Simulation summary

| Crystal | Space group | System | Method | Result |
|---|---|---|---|---|
| Mg2 O7 Zn5 | No. 44 | Imm2 atomic arrangement with 29% mixed pairs | r²SCAN | mean electron effective mass 0.26 electron masses |
| C₉H₈ClNO₃ | No. 2 | at 6 GPa | GW (G0W0@r2SCAN) | calculated band gap 4.69 eV |